Simulation summary

| Formula | Symmetry | System | Method | Remark | Result |
|---|---|---|---|---|---|
| amorphous In-Ga-Zn oxide (In:Ga:Zn = 4:2:3) | - | O atom (bonded to 2 In, 1 Ga and 1 Zn; 3.41 Å from the defect) at interstitial H (charge -1; as a hydroxyl; nearest metals Zn at 2.5 Å, In at 2.7 Å, In at 2.7 Å, In at 2.9 Å and Ga at 3.1 Å) | DFT-r2SCAN | such values missed their lab check; a learned potential made the glass; it may ionize in a larger cell; metals trap two of the electrons, and in HSE06 such forms are almost never as stable as charge +1 | ¹⁷O C_Q -2.86 MHz; asymmetry parameter of the nuclear quadrupole interaction 0.60 |
| HfO2 | Pca21 | interstitial H, charge 0, spin 1/2, about C1 symmetry, nucleus: Hf with 7 O at 2.08 to 2.25 Å and 1 H at 2.54 Å, 2.54 Å from the atom with the most spin | DFT-HSE06 | this charge is never the stable one; the electron may be partly the host's own | Voronoi spin population of the atom 0.184 electrons; atomic s spin population ρ_s (PAW sphere) 0.002 electrons; p-orbital spin population in the atom's PAW sphere 0.005 electrons; N_d↑ − N_d↓ in the atom's PAW sphere 0.170 electrons |
| F on O's site in amorphous In-Ga-Zn oxide (In:Ga:Zn = 2:3:1) | - | at an O site originally bonded to In at 2.05 Å, In at 2.08 Å, In at 2.11 Å | DD-PBE0 | a learned potential made the glass; not checked against measurements; one site in one model; the ion has left its site, so it's more like an interstitial near a neutral vacancy | (−1/+1) thermodynamic transition level below the conduction band edge -0.48 eV |
| Hf(NMe2)4 adsorbed on bare β-Si3N4(0001) | - | coverage 0.67 per nm², intact | RPA@PBEsol//r2SCAN+rVV10 | not checked against measurements; partly dissociated, with a bond stretched by over 18%; the surface is metastable, as it has a lower form | energy of adsorption, negative when adsorption is favorable -8.55 eV |